Formula & Space group & Theory & Minimum direct band gap (evGW0) [eV] \\
\hline
InGeAsO$_{6}$ & P312 & evGW0 from r²SCAN & 4.95 \\
tantalum oxide phosphate & Pnma & evGW0 from r²SCAN & 6.16 \\